DFT results

Na interstitial near the amorphous Al₂O₃/amorphous InGaZn₄O₇ interface, 1.4 Å into the amorphous Al2O3 from interface 1, bonded to 6 O at charge +1; TASK (remark: one site in one model; shallow levels aren't counted); stable charge across the gap of amorphous InGaZn4O7: 1 e